DFT results

At the DFT (r2SCAN) level, Fe₂Mn₂Cr₂GeSi in P4̄m2 shows a R(450 nm) of 52 %, a R(550 nm) of 57 %, a R(633 nm) of 61 % and a R(650 nm) of 61 %.
At the DFT (r2SCAN) level, Zn₅RuLa₆ in Immm shows a R(450 nm) of 58 %, a R(550 nm) of 61 %, a R(633 nm) of 58 % and a R(650 nm) of 58 %.
At the DFT (r2SCAN) level, Cu₂IrSr in R3̄m shows a R(450 nm) of 52 %, a R(550 nm) of 49 %, a R(633 nm) of 47 % and a R(650 nm) of 47 %.
At the DFT (r2SCAN) level, Pd₃Mg₂Si in R3̄m shows a R(450 nm) of 54 %, a R(550 nm) of 61 %, a R(633 nm) of 66 % and a R(650 nm) of 66 %.
At the DFT (r2SCAN) level, RuTi₂B₂ in P4/mbm shows a R(450 nm) of 56 %, a R(550 nm) of 54 %, a R(633 nm) of 57 % and a R(650 nm) of 57 %.
At the DFT (r2SCAN) level, Zr3Mo in P4/mmm shows a R(450 nm) of 49 %, a R(550 nm) of 52 %, a R(633 nm) of 57 % and a R(650 nm) of 57 %.
According to r²SCAN+rVV10, SnLaSe in I4/mmm has a R(450 nm) of 37 %, a R(550 nm) of 33 %, a R(633 nm) of 36 % and a R(650 nm) of 41 %.
According to DFT (r2SCAN), Sn₃In₂Sr in C2/c has a R(450 nm) of 73 %, a R(550 nm) of 74 %, a R(633 nm) of 74 % and a R(650 nm) of 74 %.
At the DFT (r2SCAN) level, GaRu₃Y₂ in P6₃/mmc shows a R(450 nm) of 56 %, a R(550 nm) of 60 %, a R(633 nm) of 58 % and a R(650 nm) of 59 %.
At the DFT (r2SCAN) level, Zn₄Rh₂Ni in I4/mmm shows a R(450 nm) of 54 %, a R(550 nm) of 61 %, a R(633 nm) of 62 % and a R(650 nm) of 63 %.
At the DFT (r2SCAN) level, AgHf₂C in Cmcm shows a R(450 nm) of 41 %, a R(550 nm) of 51 %, a R(633 nm) of 55 % and a R(650 nm) of 55 %.
According to r²SCAN+rVV10, Sn₂TlCl₆ in C2/m has a R(450 nm) of 10 %, a R(550 nm) of 31 %, a R(633 nm) of 36 % and a R(650 nm) of 36 %.
According to DFT (r2SCAN), SnAgLi₂ in F4̄3m has a R(450 nm) of 28 %, a R(550 nm) of 11 %, a R(633 nm) of 80 % and a R(650 nm) of 83 %.
According to DFT (r2SCAN), Fe3Si in Pm-3n has a R(450 nm) of 64 %, a R(550 nm) of 60 %, a R(633 nm) of 58 % and a R(650 nm) of 58 %.
According to DFT (r2SCAN), Nb₅TaHf₂ in I4/mmm has a R(450 nm) of 48 %, a R(550 nm) of 47 %, a R(633 nm) of 65 % and a R(650 nm) of 68 %.
According to DFT (r2SCAN), GaLaC in C2/m has a R(450 nm) of 46 %, a R(550 nm) of 53 %, a R(633 nm) of 51 % and a R(650 nm) of 51 %.
According to DFT (r2SCAN), Ta4AlC3 in P63/mmc has a R(450 nm) of 42 %, a R(550 nm) of 47 %, a R(633 nm) of 56 % and a R(650 nm) of 57 %.
According to DFT (r2SCAN), Co₅HfB₂ in Immm has a R(450 nm) of 57 %, a R(550 nm) of 57 %, a R(633 nm) of 58 % and a R(650 nm) of 58 %.
At the DFT (r2SCAN) level, SnNb₂Ti in P4/mmm shows a R(450 nm) of 57 %, a R(550 nm) of 58 %, a R(633 nm) of 58 % and a R(650 nm) of 58 %.
According to DFT (r2SCAN), Fe7Ir in Im-3m has a R(450 nm) of 53 %, a R(550 nm) of 54 %, a R(633 nm) of 55 % and a R(650 nm) of 56 %.
According to DFT (r2SCAN), GaPtRhMn in Pmmm has a R(450 nm) of 47 %, a R(550 nm) of 50 %, a R(633 nm) of 53 % and a R(650 nm) of 54 %.
At the r²SCAN+rVV10 level, GeIrTe₄ in C2/m shows a R(450 nm) of 52 %, a R(550 nm) of 54 %, a R(633 nm) of 57 % and a R(650 nm) of 57 %.
At the DFT (r2SCAN) level, CrNi6Rh in P-6m2 shows a R(450 nm) of 59 %, a R(550 nm) of 66 %, a R(633 nm) of 68 % and a R(650 nm) of 67 %.
According to DFT (r2SCAN), BaRhIn in P21/c has a R(450 nm) of 48 %, a R(550 nm) of 49 %, a R(633 nm) of 50 % and a R(650 nm) of 50 %.